{"formula": "β-gallium(III) oxide", "sg": "No. 12", "case": "substitutional sodium impurity at the gallium site, octahedral Ga position, charge q = 0, isotropic average", "xc": "r²SCAN + T-matrix and Boltzmann transport", "remark": "this method missed its lab check; rough, as an atom is too loosely held to be harmonic", "threshold defect concentration (lowering the lattice thermal conductivity at 300 K by 10%) [cm⁻³]": 7.8e+18, "threshold defect concentration (lowering the lattice thermal conductivity at 300 K by 50%) [cm⁻³]": 1.4e+20}